First-principles data

## Bi3SbTe6 in P21/m, Bi vacancy, site 2e at 0.42 0.25 0.86, in the growth that favours it most
r²SCAN+rVV10 with HSE06 band edges results
remark: further charges may be stable
energy of formation for net charge +3 with the electron chemical potential at the VBM: -0.03 eV
energy of formation for net charge +1 with the electron chemical potential at the VBM: 0.45 eV
energy of formation for net charge -1 with the electron chemical potential at the VBM: 1.46 eV
energy of formation for net charge -2 with the electron chemical potential at the VBM: 2.20 eV
energy of formation for net charge -3 with the electron chemical potential at the VBM: 2.27 eV

## tetragonal strontium magnesium molybdate, Sr vacancy, in the growth environment that most promotes this defect
r²SCAN with HSE06 band edges results
remark: further charges may be stable
energy of formation for net charge +2 with the electron chemical potential at the VBM: 2.37 eV
energy of formation for net charge 0 with the electron chemical potential at the VBM: 4.41 eV
energy of formation for net charge -1 with the electron chemical potential at the VBM: 5.00 eV
energy of formation for net charge -2 with the electron chemical potential at the VBM: 6.06 eV

## InPSb (Sb fraction 0.244) in F-43m, randomly mixed alloy
r²SCAN+rVV10 results
mixing energy per atom (ΔE_mix): 28.8 meV/atom
solid-solution interaction parameter W: 0.312 eV per shared site
density: 5.08 g cm⁻³
excess volume relative to Vegard's law: -0.3 %

## AcSF in P4/nmm, Zr atom occupying an Ac lattice site, in the growth environment that most promotes this defect
r²SCAN with HSE06 band edges results
remark: further charges may be stable
defect formation energy E^f for a mid-gap Fermi level: 0.74 eV

## Sc6RhTe2 in P-62m, (11-20) surface, ending in 2 Sc over RhTe2 and, on the other side, ending in Sc over 2 Sc
r2SCAN results
surface energy averaged over both terminations: 0.95 J m-2
mean tensile surface stress averaged over in-plane directions: 0.5 N/m

## NiSeO4 (nickel selenate) in Cmcm, (112) facet, top layer O, then O
r²SCAN+U results
outward shift δz of outer O atoms with respect to mid-slab: 0.11 Å

## zinc-blende Si0.5Ge0.5, H at an interstitial site, ordered alloy
HSE06 results
(+1/-1) defect level above the top of the valence band: 0.49 eV
(+1/-1) defect level below the bottom of the conduction band: 0.60 eV

## barium phosphide BaP3 in C2/m, C atom occupying a P lattice site, 4i site, fractional coordinates 0.41, 0, 0.02, growth regime where this defect forms most readily
r²SCAN+rVV10 with HSE06 band edges results
energy of formation for net charge +2 with the electron chemical potential at the VBM: 2.19 eV
energy of formation for net charge +1 with the electron chemical potential at the VBM: 1.83 eV
energy of formation for net charge 0 with the electron chemical potential at the VBM: 2.10 eV
energy of formation for net charge -1 with the electron chemical potential at the VBM: 2.91 eV

## nickel manganese oxide NiMn4O8 in C2/m, (100) facet, top layer O, then NiMn2O2, from the bulk band edges
r²SCAN+U results
electron affinity χ: 4.27 eV

## intermetallic Hf2VFe3 (01-12) in R-3m, top layer Hf, then 2 Fe and, on the other side, top layer VFe, then Hf
r2SCAN results
surface energy averaged over both terminations: 2.66 J m-2
mean tensile surface stress averaged over in-plane directions: 1.5 N/m

## Nb2C (niobium subcarbide) in Pnma, (101) facet, top layer Nb, then Nb and Nb
r2SCAN results
mean of the two principal surface stresses (tension positive): 2.0 N/m

## HgSeTe (Te fraction 0.381) in P3221, randomly mixed alloy
r²SCAN+rVV10 results
average Hg–Se bond length: 2.54 Å
average Hg–Te bond length: 2.69 Å

## barium yttrium oxide Ba3Y2O6 in I4/mmm, (001) facet, top layer O, then Ba, from the bulk band edges
r2SCAN results
ionization potential (IP): 4.28 eV

## AcCl3 (actinium trichloride) in P63/m, Dy atom occupying an Ac lattice site, in the growth environment that most promotes this defect
r²SCAN+rVV10 with HSE06 band edges results
defect formation energy E^f for a mid-gap Fermi level: 0.42 eV

## Pr5GeSi2 (101) in I4/mcm, top layer a half-occupied layer of Pr, then Pr and Si
r2SCAN results
outward shift δz of outer Pr atoms with respect to mid-slab: -0.18 Å

## nickel vanadium selenide NiV2Se6 in C2/m
r²SCAN+rVV10 results
layer thickness between outermost atomic planes: 3.66 Å
stacking period per layer in the parent crystal: 6.13 Å
minimum interlayer atom–atom distance: 3.50 Å

## chromium aluminum carbide MAX phase (10-11), top layer Cr, then C
r2SCAN results
vacuum work function: 4.09 eV

## ruthenium boride Ru7B3 in P63mc, neutral B vacancy, under boron-rich conditions
r2SCAN results
formation energy: 1.23 eV

## intermetallic YMg2Ni9 (01-12) in R-3m, top layer 3 Ni, then Mg
r2SCAN results
vacuum work function: 4.35 eV

## intermetallic Ta3Ga2 in P4/mbm, neutral Ta vacancy, 4h site at (0.18, 0.68, 0.5), Ta-rich conditions
r2SCAN results
formation energy: 3.11 eV

## C in Fd-3m, Be on C's site next to Mg on C's site
r2SCAN results
(+1/0) defect level above the top of the valence band: 0.10 eV
(0/-1) defect level above the top of the valence band: 1.82 eV
(-1/-2) defect level above the top of the valence band: 2.73 eV

## T′-PdLa2O4 (101), top layer PdO, then O
r2SCAN results
vacuum work function: 5.10 eV

## La1.3Bi0.7Sn2O7 in Fd-3m, random alloy
r2SCAN results
remark: The cell didn't keep the structure that is given, since the atoms of one kind of site moved 0.21 Å together, so its values are those of a distorted form
mixing energy per atom (ΔE_mix): -8.5 meV/atom
solid-solution interaction parameter W: -0.206 eV per shared site
density: 7.30 g cm⁻³
excess volume relative to Vegard's law: 0.7 %

## fluorite calcium fluoride, O atom occupying a F lattice site paired with a La atom occupying a Ca lattice site
PBE0 results
(+1/0) defect level above the top of the valence band: 3.41 eV

## alpha-Al2O3 in R-3c, Mg on Al's site next to Zr on Al's site
r2SCAN results
lowest energy found relative to the nearest-neighbour configuration for defects 3.85 Å apart in charge state 0: 0.15 eV

## C15H18N2O2S in P-1, H vacancy, Wyckoff site 2i, x = 0.38, y = 0.48, z = 0.26
r²SCAN+rVV10 with HSE06 band edges results
unpaired-spin count for q = +1: 0.00
unpaired-spin count for q = 0: 1
unpaired-spin count for q = -1: 0.00

## PtPS4 in P-1, (01-1) surface, ending in S over S and 2 S
r²SCAN+rVV10 results
vacuum work function: 6.08 eV

## ordered Hf0.5Ti0.5O2 in P2/c, Dy atom occupying a Hf lattice site
r²SCAN with HSE06 band edges results
non-4f unpaired-electron count for net charge +2: 1
non-4f unpaired-electron count for net charge +1: 0.00
non-4f unpaired-electron count for net charge 0: 1
non-4f unpaired-electron count for net charge -1: 0.00

## InAl3N4 in Cm, C on N's site, site 2a at 0.69 0 0.69
r²SCAN with HSE06 band edges results
emission FWHM at 300 K for electron capture in charge state 0: 0.59 eV

## bismuth tungsten oxide Bi2W2O9 in Pbcn, (100) facet, top layer a half-occupied layer of O, then O and W, from the bulk band edges
HSE06 results
electron affinity χ: 5.22 eV

## RuSbAs (011) in Pmn21, top layer As, then As and Ru, from the bulk band edges
r2SCAN results
ionization potential (IP): 4.97 eV

## Ba3BO3As in P63/mmc, B vacancy, in the growth environment that most promotes this defect
r²SCAN with HSE06 band edges results
remark: further charges may be stable
energy of formation for net charge -1 with the electron chemical potential at the VBM: 6.58 eV
energy of formation for net charge -2 with the electron chemical potential at the VBM: 6.67 eV
energy of formation for net charge -3 with the electron chemical potential at the VBM: 7.78 eV